{"formula": "Au₄In₂SnBi₃Sb₂", "sg": "I-42m", "xc": "LDA", "remark": "doubtful: it includes the strain energy of another functional's geometry", "enthalpy of mixing ΔH_mix from the P-4m2 end members Au₂InSn₂Sb and Au₂InBi₂Sb [meV atom⁻¹]": -1.983}